{"formula": "GeBiSb3Se7", "sg": "P3m1", "xc": "LDA", "E_form [eV atom⁻¹]": -0.3}
{"formula": "WNbS2Se2", "sg": "P3m1", "case": "+2.4% biaxial strain in the (0001) plane", "xc": "PBE+D3(BJ)", "a-axis length [angstrom]": 3.367, "c-axis lattice parameter [angstrom]": 12.26, "crystallographic density D_x [g/cm^3]": 6.885, "mean distance to the closest neighbouring atom [angstrom]": 2.496, "min. W–1NN distance [angstrom]": 2.444, "longest center-to-vertex distance in the W coordination polyhedron [angstrom]": 2.563}
{"formula": "CdZnGa4O8", "sg": "F-43m", "case": "+2.4% uniaxial strain along [110]", "xc": "HSE06@PBE", "theoretical minimum direct energy gap [eV]": 3.483}
{"formula": "tetragonal Fe3Mn", "sg": "No. 123", "xc": "PBEsol", "near-Fermi-level density of states (DOS, window half-width ≈ 0.2 eV) [states/eV per atom]": 1.022, "mean Fermi speed [10⁵ m/s]": 2.474, "spin polarization near E_F [%]": 42.14, "maximum atom-resolved spin moment [μB]": 2.359, "structural energy difference relative to the Cmmm form [meV per atom]": 9.01}
{"formula": "MnFe5Sn2Ge2", "sg": "Cm", "xc": "MACE-MPA-0 (machine-learned potential)", "VRH shear modulus G [GPa]": 47.03, "Young's modulus (Voigt–Reuss–Hill average) [GPa]": 118.4}
{"formula": "zinc-blende AlAs", "sg": "F-43m", "case": "at 6 GPa", "xc": "GW (G0W0 from LDA)", "theoretical band-gap energy [eV]": 1.9, "observed": "AlAs (F-43m) at ambient pressure: band gap = 2.15 eV (300 K)"}
{"formula": "MoSSe", "case": "atomically thin sheet", "xc": "PBE", "remark": "doubtful", "electron affinity (EA) [eV]": 3.7}
{"formula": "tetragonal K2ClF", "sg": "No. 123", "xc": "LDA", "E_form [eV atom⁻¹]": -2.4}
{"formula": "monoclinic NbLaBa2S6", "sg": "No. 12", "case": "+1.6% biaxial strain in the (001) plane", "xc": "PBE", "average electron effective mass [m₀]": 0.51}
{"formula": "MnI2 (manganous iodide)", "case": "atomically thin sheet, +2% uniaxial strain along a shortest lattice vector, other dimensions held", "xc": "PBE", "remark": "doubtful", "directional harmonic mean hole mass ⟨1/m_h*⟩⁻¹ [m₀]": 0.617}
{"formula": "monoclinic BiTl2SbTe4", "sg": "No. 12", "xc": "PET-OMat-S (machine-learned potential)", "volume per atom [Å3/atom]": 36}
{"formula": "trigonal HfSSe", "sg": "No. 156", "xc": "optB88-vdW", "volume per atom [Å3/atom]": 24}
{"formula": "TiSiO4", "sg": "F-43m", "case": "on the lattice of GeSiO4", "xc": "PBEsol", "remark": "doubtful", "elastic stiffness coefficient c12 [GPa]": 156.2, "VRH Poisson's ratio": 0.456, "isotropic aggregate V_P [km/s]": 9.405, "shear sound speed (polycrystalline) [km/s]": 2.668, "Debye characteristic temperature from elastic data [K]": 340.1}
{"formula": "cubic WCs2I6", "sg": "No. 225", "xc": "r2SCAN", "lowest q = 0 optical phonon frequency ν_opt (minus sign if imaginary) [cm-1]": 26.67}
{"formula": "trigonal Ta2ZrB3", "sg": "No. 164", "xc": "MACE-MPA-0 (machine-learned potential)", "elastic stiffness coefficient c44 [GPa]": 180.5}
{"formula": "MgZnPI", "case": "sheet, +2% uniaxial strain in its plane, at right angles to a shortest lattice vector", "xc": "LDA", "lowest q = 0 optical phonon frequency ν_opt (minus sign if imaginary) [cm-1]": 27.03}
{"formula": "monoclinic AlGaIn2As3P", "sg": "No. 8", "case": "+2.4% biaxial strain in the (001) plane", "xc": "PBE0@PBE", "theoretical band-gap energy [eV]": 1.6}
{"formula": "rhombohedral Ta2AgLiO6", "sg": "No. 146", "case": "-1% biaxial strain in the (0001) plane", "xc": "PBE", "theoretical minimum direct energy gap [eV]": 2.191}
{"formula": "orthorhombic PbRbI2Br", "sg": "No. 47", "case": "at 1.5 GPa, started as P21/m", "xc": "r2SCAN+D3(BJ)", "remark": "doubtful: it includes the strain energy of another functional's geometry", "enthalpy relative to the Pmmm phase [meV per atom]": -0.060}
{"formula": "tetragonal Al2AsP", "sg": "No. 115", "case": "-1.5% uniaxial strain along [001]", "xc": "PBE", "strain energy per atom [meV per atom]": 1.293, "uniaxial stress (tension positive) [GPa]": -1.185}
{"formula": "rhombohedral Y2O3 (yttrium sesquioxide)", "sg": "No. 167", "xc": "PBE0@PBE", "theoretical minimum direct energy gap [eV]": 7.005, "observed": "Y2O3 (cubic, Ia-3): band gap = 5.6 eV"}
{"formula": "tetragonal SnCa2PI3", "sg": "No. 123", "xc": "r2SCAN", "E_form [eV atom⁻¹]": -1.2}
{"formula": "orthorhombic Al4Au4LaGd2", "sg": "No. 71", "xc": "PBE+U", "volume per atom [Å3/atom]": 22}
{"formula": "trigonal TiO2 (titanium(IV) oxide)", "sg": "No. 154", "case": "+0.75% biaxial strain in the (0001) plane", "xc": "PBEsol0", "theoretical band-gap energy [eV]": 5.8, "observed": "unstrained TiO2 (phase not stated): band gap = 2.9 eV"}